Calculated properties

Si dangling-bond defect of the Si_2O≡Si type near the interface of HfSiO<sub>4</sub> on Si(001) (0.6 Å into the Si from interface 2, the lower (001) face of Si against HfSiO4, total charge 0, reaction: Si-Cl + H2O → Si-OH + HCl) was studied in RPBE (remark: one path at one site in one model; more than one step, with one saddle converged; not checked against measurements), where its transition-state energy relative to the isolated neutral passivated site and gas-phase H<sub>2</sub>O equals 1.51 eV.